First-principles data

formula	space group	case	theory	E_form [eV atom⁻¹]
L12 Ni3Fe	-	-	PBE	-0.1
T′-phase La2CuO4	-	-	PBE	-2.6
YP2	Pnma	-	PBEsol	-1.0
CuSnO2	P4mm	sheet, 1 layer	LDA	-0.9